Simulation summary

Crystal; Symmetry; System; experimental value; Theory; Theoretical direct band gap [eV]
W₃S₃TeSe₂; Cm, #8; atomically thin sheet, 2 monolayers; -; r2SCAN+D3(BJ); 0.669
chalcopyrite zinc germanium diphosphide; I4̄2d, #122; (1 1 0) face, 5.8 Å thick film; bulk ZnGeP2 (I-42d): smallest direct gap = 2.34 eV (300 K, reflectance spectra); PBE0@PBE; 1.525
Ga₂Al₃As₄Sb; R3m, #160; (112̄0) face, 4.1 Å thick film; -; r2SCAN meta-GGA; 2.051
MoSeTe; P3̄m1, #164; atomically thin sheet, 2 monolayers; -; revTPSS; 1.316